Mg3Ni2IrIn3 (space group #189); r2SCAN; real relative permittivity (n² − k²) at 633 nm -4.0; ε2 at 633 nm 15
TiPd8Ge2 (space group #12); r2SCAN; real relative permittivity (n² − k²) at 633 nm -2.4; ε2 at 633 nm 29
BaAg2Sn (space group #166); r2SCAN; real relative permittivity (n² − k²) at 633 nm -7.8; ε2 at 633 nm 14
MgRu5Si4 (space group P4/mmm); r2SCAN; real relative permittivity (n² − k²) at 633 nm 2.7; ε2 at 633 nm 9.3
Ba3Zn3Ga2 (space group #63); r2SCAN; real relative permittivity (n² − k²) at 633 nm 1.9; ε2 at 633 nm 12
LaPd4As2 (space group #136); r2SCAN; real relative permittivity (n² − k²) at 633 nm -2.6; ε2 at 633 nm 16
Ru5PdGa6 (space group #71); r2SCAN; real relative permittivity (n² − k²) at 633 nm 4.9; ε2 at 633 nm 11
Ca3Zn2Sb4 (space group #12); r2SCAN+rVV10; real relative permittivity (n² − k²) at 633 nm 18; ε2 at 633 nm 6.1
MgTiCoPt (space group F-43m); r2SCAN; real relative permittivity (n² − k²) at 633 nm 11; ε2 at 633 nm 27
Y2Ru (space group #189); r2SCAN; real relative permittivity (n² − k²) at 633 nm 4.3; ε2 at 633 nm 24
YNi2Zn5 (space group Immm); r2SCAN; real relative permittivity (n² − k²) at 633 nm -10; ε2 at 633 nm 13
TaNiRhPd (space group #47); r2SCAN; real relative permittivity (n² − k²) at 633 nm 22; ε2 at 633 nm 46
Y2PdPtIn4 (space group #38); r2SCAN; real relative permittivity (n² − k²) at 633 nm -2.4; ε2 at 633 nm 21
YNi7O12 (space group #204); r2SCAN+U; real relative permittivity (n² − k²) at 633 nm 1.2; ε2 at 633 nm 6.1
ZnP (space group #2); r2SCAN; real relative permittivity (n² − k²) at 633 nm 15; ε2 at 633 nm 5.2
Nd2Co2SiC (space group Immm); r2SCAN; real relative permittivity (n² − k²) at 633 nm 1.9; ε2 at 633 nm 17
Ba3In4Bi4 (space group #71); r2SCAN+rVV10; real relative permittivity (n² − k²) at 633 nm 3.5; ε2 at 633 nm 20
LuTc2 (space group #194); r2SCAN; real relative permittivity (n² − k²) at 633 nm -9.9; ε2 at 633 nm 31
CaNi6Sn6 (space group #71); r2SCAN; real relative permittivity (n² − k²) at 633 nm 5.0; ε2 at 633 nm 17
CdBiSb (space group #1); r2SCAN+rVV10; real relative permittivity (n² − k²) at 633 nm -21; ε2 at 633 nm 27
CaAu2Al3 (space group #12); r2SCAN; real relative permittivity (n² − k²) at 633 nm -8.8; ε2 at 633 nm 15
L12 TaCo3 (space group #221); r2SCAN; real relative permittivity (n² − k²) at 633 nm 24; ε2 at 633 nm 43
LaNiAs2 (space group Cmcm); r2SCAN; real relative permittivity (n² − k²) at 633 nm 3.0; ε2 at 633 nm 18
NbCrGaC (space group #164); r2SCAN; real relative permittivity (n² − k²) at 633 nm 8.0; ε2 at 633 nm 21
YGa (space group #221); r2SCAN; real relative permittivity (n² − k²) at 633 nm -3.1; ε2 at 633 nm 31
Ca3Zn4Ga4 (space group #71); r2SCAN; real relative permittivity (n² − k²) at 633 nm -7.8; ε2 at 633 nm 17
RbPdH2 (space group #63); r2SCAN; real relative permittivity (n² − k²) at 633 nm 2.2; ε2 at 633 nm 1.7
ordered Ta0.5Nb0.5Ir (space group #123); r2SCAN; real relative permittivity (n² − k²) at 633 nm 15; ε2 at 633 nm 18
V6O13 (space group #12); r2SCAN+U; real relative permittivity (n² − k²) at 633 nm 4.8; ε2 at 633 nm 3.4
YRuRh2B (space group #123); r2SCAN; real relative permittivity (n² − k²) at 633 nm 11; ε2 at 633 nm 18
La2IrAgIn (space group #11); r2SCAN; real relative permittivity (n² − k²) at 633 nm 0.59; ε2 at 633 nm 16
CaLaB12 (space group #225); r2SCAN; real relative permittivity (n² − k²) at 633 nm 6.2; ε2 at 633 nm 0.83